First-principles data

2H-WS2 (P63/mmc), B on W's site | DD-RSH-CAM (remark: this method missed its lab check on levels) | zero-phonon energy for electron capture at a centre of charge 0 1.23 eV | structural relaxation energy after a defect of charge 0 captures an electron 0.05 eV | Eem (radiative e⁻ capture, initial charge 0) 1.18 eV | emission FWHM at 300 K for electron capture in charge state 0 0.12 eV
ZB InP, carbon substituting for indium | r2SCAN+rVV10 with HSE06 band edges (remark: this method missed its lab check on levels) | ZPL (h⁺ capture at q = 0) 0.87 eV
zinc-blende BP (#216), nitrogen at an interstitial site | r2SCAN with HSE06 band edges (remark: a lower state may be missing) | ZPL (h⁺ capture at q = -1) 1.04 eV | relaxation energy for hole capture in charge state -1 0.19 eV | mean phonon energy Eph for capture of a hole by the -1 charge state 65 meV | lower bound to the Huang-Rhys S factor for hole capture at a centre in charge state -1 3.0 | classical barrier ΔEb for non-radiative hole capture in the -1 charge state 0.95 eV | free-to-bound emission linewidth at 300 K (hole capture in charge state -1) 0.28 eV
ZnInGaO4 (R3m), Li on Ga's site | DD-RSH-CAM | zero-phonon energy for electron capture at a centre of charge 0 2.42 eV | structural relaxation energy after a defect of charge 0 captures an electron 1.30 eV | average phonon energy ⟨ħω⟩ for electron trapping at a defect of charge 0 54 meV | lower-bound Huang-Rhys factor for capture of an electron by the defect with charge 0 24.0 | classical barrier height Eb for radiationless electron capture at defect charge 0 0.24 eV | Eem (radiative e⁻ capture, initial charge 0) 1.12 eV
B-Nb2O5 (#15), aluminum substituting for niobium | r2SCAN with HSE06 band edges (remark: a charge may not be stable) | zero-phonon energy for electron capture at a centre of charge -1 2.89 eV | structural relaxation energy after a defect of charge -1 captures an electron 1.10 eV | average phonon energy ⟨ħω⟩ for electron trapping at a defect of charge -1 57 meV | lower-bound Huang-Rhys factor for capture of an electron by the defect with charge -1 19.3 | classical barrier height Eb for radiationless electron capture at defect charge -1 0.72 eV | emission FWHM at 300 K for electron capture in charge state -1 0.66 eV
zinc-blende AlAs (F-43m), Rh on Al's site | DD-RSH-CAM | zero-phonon energy for electron capture at a centre of charge +1 1.64 eV | structural relaxation energy after a defect of charge +1 captures an electron 0.32 eV | average phonon energy ⟨ħω⟩ for electron trapping at a defect of charge +1 25 meV | lower-bound Huang-Rhys factor for capture of an electron by the defect with charge +1 12.4 | classical barrier height Eb for radiationless electron capture at defect charge +1 1.39 eV | Eem (radiative e⁻ capture, initial charge +1) 1.32 eV
α-Si3N4, chromium at an interstitial site | DD-RSH-CAM (remark: a lower state may be missing; this method missed its lab check on levels) | zero-phonon energy for electron capture at a centre of charge +2 4.41 eV | structural relaxation energy after a defect of charge +2 captures an electron 1.12 eV | average phonon energy ⟨ħω⟩ for electron trapping at a defect of charge +2 71 meV | lower-bound Huang-Rhys factor for capture of an electron by the defect with charge +2 15.9 | classical barrier height Eb for radiationless electron capture at defect charge +2 2.40 eV | Eem (radiative e⁻ capture, initial charge +2) 3.28 eV
Si2CN4 (#41), arsenic at an interstitial site | r2SCAN with HSE06 band edges (remark: a lower state may be missing) | ZPL (h⁺ capture at q = -1) 2.95 eV | relaxation energy for hole capture in charge state -1 1.09 eV | mean phonon energy Eph for capture of a hole by the -1 charge state 85 meV | classical barrier ΔEb for non-radiative hole capture in the -1 charge state 0.79 eV | free-to-bound emission linewidth at 300 K (hole capture in charge state -1) 0.74 eV
HfZrO4 (Cmmm), Ta on Hf's site | r2SCAN with HSE06 band edges (remark: this method missed its lab check on levels) | ZPL (h⁺ capture at q = 0) 4.44 eV | relaxation energy for hole capture in charge state 0 1.08 eV | mean phonon energy Eph for capture of a hole by the 0 charge state 80 meV | lower bound to the Huang-Rhys S factor for hole capture at a centre in charge state 0 13.5 | classical barrier ΔEb for non-radiative hole capture in the 0 charge state 2.62 eV | free-to-bound emission linewidth at 300 K (hole capture in charge state 0) 0.72 eV
ordered In0.125Al0.875N (#8), arsenic substituting for nitrogen, ordered-alloy cell, site 2a, Al coordination number 4, mean interatomic distance to these Al atoms 1.94 Å | DD-RSH-CAM | zero-phonon energy for electron capture at a centre of charge +1 3.64 eV | structural relaxation energy after a defect of charge +1 captures an electron 0.79 eV | average phonon energy ⟨ħω⟩ for electron trapping at a defect of charge +1 63 meV | lower-bound Huang-Rhys factor for capture of an electron by the defect with charge +1 12.5 | classical barrier height Eb for radiationless electron capture at defect charge +1 2.59 eV | Eem (radiative e⁻ capture, initial charge +1) 2.85 eV
monoclinic HfO2 (#14), manganese at an interstitial site | r2SCAN with HSE06 band edges (remark: a lower state may be missing; an unsure finite-size correction) | zero-phonon energy for electron capture at a centre of charge +3 3.51 eV | structural relaxation energy after a defect of charge +3 captures an electron 1.05 eV | average phonon energy ⟨ħω⟩ for electron trapping at a defect of charge +3 58 meV | lower-bound Huang-Rhys factor for capture of an electron by the defect with charge +3 18.1 | classical barrier height Eb for radiationless electron capture at defect charge +3 1.44 eV | emission FWHM at 300 K for electron capture in charge state +3 0.65 eV
rhombohedral BaTiO3 (R3m), interstitial Cu | DD-RSH-CAM (remark: a lower state may be missing; this method missed its lab check on levels) | ZPL (h⁺ capture at q = +1) 3.83 eV | relaxation energy for hole capture in charge state +1 1.54 eV | mean phonon energy Eph for capture of a hole by the +1 charge state 62 meV | lower bound to the Huang-Rhys S factor for hole capture at a centre in charge state +1 24.7 | classical barrier ΔEb for non-radiative hole capture in the +1 charge state 0.85 eV | PL peak position for radiative hole capture by the +1 charge state 2.29 eV
wurtzite CdSe, chromium substituting for cadmium | DD-RSH-CAM (remark: this method missed its lab check on levels) | zero-phonon energy for electron capture at a centre of charge +1 1.88 eV | structural relaxation energy after a defect of charge +1 captures an electron 0.43 eV | average phonon energy ⟨ħω⟩ for electron trapping at a defect of charge +1 23 meV | lower-bound Huang-Rhys factor for capture of an electron by the defect with charge +1 18.8 | classical barrier height Eb for radiationless electron capture at defect charge +1 1.23 eV | Eem (radiative e⁻ capture, initial charge +1) 1.45 eV
α-GeSe (Pnma), C on Se's site | r2SCAN+rVV10 with HSE06 band edges | zero-phonon energy for electron capture at a centre of charge 0 1.09 eV | structural relaxation energy after a defect of charge 0 captures an electron 1.15 eV
hexagonal La2O3 (#164), nickel substituting for lanthanum | r2SCAN with HSE06 band edges (remark: this method missed its lab check on levels) | ZPL (h⁺ capture at q = -2) 3.38 eV | relaxation energy for hole capture in charge state -2 1.28 eV | mean phonon energy Eph for capture of a hole by the -2 charge state 42 meV | classical barrier ΔEb for non-radiative hole capture in the -2 charge state 0.86 eV | free-to-bound emission linewidth at 300 K (hole capture in charge state -2) 0.67 eV
ordered PbZr0.5Ti0.5O3 (#160), copper at an interstitial site | DD-RSH-CAM (remark: a lower state may be missing; this method missed its lab check on levels) | ZPL (h⁺ capture at q = +1) 2.97 eV | relaxation energy for hole capture in charge state +1 1.34 eV | mean phonon energy Eph for capture of a hole by the +1 charge state 52 meV | classical barrier ΔEb for non-radiative hole capture in the +1 charge state 0.50 eV | PL peak position for radiative hole capture by the +1 charge state 1.63 eV | free-to-bound emission linewidth at 300 K (hole capture in charge state +1) 0.71 eV
diamond cubic Si (#227), substitutional manganese atom | HSE06 (remark: this method missed its lab check on levels) | ZPL (h⁺ capture at q = -1) 0.69 eV | relaxation energy for hole capture in charge state -1 0.13 eV | mean phonon energy Eph for capture of a hole by the -1 charge state 39 meV | lower bound to the Huang-Rhys S factor for hole capture at a centre in charge state -1 3.2 | classical barrier ΔEb for non-radiative hole capture in the -1 charge state 0.63 eV | PL peak position for radiative hole capture by the -1 charge state 0.56 eV
ordered Ga0.125Al0.875N (#8), cobalt at an interstitial site, chemically ordered alloy | r2SCAN with HSE06 band edges (remark: a lower state may be missing) | ZPL (h⁺ capture at q = 0) 3.80 eV | relaxation energy for hole capture in charge state 0 1.16 eV | mean phonon energy Eph for capture of a hole by the 0 charge state 56 meV | lower bound to the Huang-Rhys S factor for hole capture at a centre in charge state 0 20.9 | classical barrier ΔEb for non-radiative hole capture in the 0 charge state 1.49 eV | free-to-bound emission linewidth at 300 K (hole capture in charge state 0) 0.67 eV
α-AlF3 (#167), oxygen at an interstitial site | DD-RSH-CAM (remark: a lower state may be missing; this method missed its lab check on levels) | ZPL (h⁺ capture at q = -1) 9.53 eV | relaxation energy for hole capture in charge state -1 4.28 eV | mean phonon energy Eph for capture of a hole by the -1 charge state 62 meV | lower bound to the Huang-Rhys S factor for hole capture at a centre in charge state -1 68.6 | classical barrier ΔEb for non-radiative hole capture in the -1 charge state 1.61 eV | PL peak position for radiative hole capture by the -1 charge state 5.25 eV
wurtzite ZnO (#186), phosphorus substituting for oxygen | DD-RSH-CAM (remark: this method missed its lab check on levels) | ZPL (h⁺ capture at q = -1) 2.75 eV | relaxation energy for hole capture in charge state -1 0.68 eV | mean phonon energy Eph for capture of a hole by the -1 charge state 53 meV | lower bound to the Huang-Rhys S factor for hole capture at a centre in charge state -1 12.8 | classical barrier ΔEb for non-radiative hole capture in the -1 charge state 1.56 eV | PL peak position for radiative hole capture by the -1 charge state 2.06 eV
MgAl2O4 spinel, iron substituting for aluminum | r2SCAN with HSE06 band edges (remark: this method missed its lab check on levels) | ZPL (h⁺ capture at q = -1) 4.62 eV | relaxation energy for hole capture in charge state -1 1.10 eV | mean phonon energy Eph for capture of a hole by the -1 charge state 76 meV | lower bound to the Huang-Rhys S factor for hole capture at a centre in charge state -1 14.5 | classical barrier ΔEb for non-radiative hole capture in the -1 charge state 2.81 eV | free-to-bound emission linewidth at 300 K (hole capture in charge state -1) 0.72 eV
2H-WSe2, chromium substituting for tungsten | r2SCAN+rVV10 with HSE06 band edges (remark: a lower state may be missing; this method missed its lab check on levels) | ZPL (h⁺ capture at q = -1) 1.03 eV | relaxation energy for hole capture in charge state -1 0.14 eV | mean phonon energy Eph for capture of a hole by the -1 charge state 22 meV | lower bound to the Huang-Rhys S factor for hole capture at a centre in charge state -1 6.3 | classical barrier ΔEb for non-radiative hole capture in the -1 charge state 1.42 eV | free-to-bound emission linewidth at 300 K (hole capture in charge state -1) 0.21 eV
h-BN, tungsten at an interstitial site | r2SCAN+rVV10 with HSE06 band edges (remark: a lower state may be missing) | zero-phonon energy for electron capture at a centre of charge +1 2.80 eV | structural relaxation energy after a defect of charge +1 captures an electron 0.27 eV | average phonon energy ⟨ħω⟩ for electron trapping at a defect of charge +1 132 meV | lower-bound Huang-Rhys factor for capture of an electron by the defect with charge +1 2.0 | classical barrier height Eb for radiationless electron capture at defect charge +1 6.01 eV | emission FWHM at 300 K for electron capture in charge state +1 0.44 eV
ordered Ge0.25Si0.75 (#115), cobalt substituting for germanium, chemically ordered alloy | DD-RSH-CAM (remark: this method missed its lab check on levels) | zero-phonon energy for electron capture at a centre of charge 0 0.52 eV